Calculated properties

Compound  Space group  Functional  Result
Ca1 Na1 Pb1 Tl1  F-43m, no. 216  r2SCAN meta-GGA  optical dielectric constant (real part, 633 nm) -18; imaginary part of the dielectric function at 633 nm 4.9
Ba2MgAlTe5  Cmc21  r2SCAN+rVV10  magnesium electric field gradient (Vzz) 0.56 ×10²¹ V/m²; EFG asymmetry parameter η at the Mg site 0.14; magnitude of CQ(Mg) 2.69 MHz; highest NQR transition frequency for Mg 0.803 MHz; aluminum electric field gradient (Vzz) -0.90 ×10²¹ V/m²; EFG asymmetry parameter η at the Al site 0.35
Ca3Rh4In4  I-43m  r2SCAN meta-GGA  mean atoms-in-molecules (AIM) basin volume for Ca 16.2 Å³; mean atoms-in-molecules (AIM) basin volume for Rh 23.5 Å³; mean atoms-in-molecules (AIM) basin volume for In 28.5 Å³
As1 B2 Ge1 Ta4  P-6m2, no. 187  r2SCAN meta-GGA  per-atom electron population of the occupied B(2p) states 2.6; occupied B 2p band center relative to the Fermi level -3.44 eV; per-atom electron population of the occupied As(4s) states 1.5; occupied As 4s band center relative to the Fermi level -12.03 eV; per-atom electron population of the occupied As(4p) states 3.6; occupied As 4p band center relative to the Fermi level -4.10 eV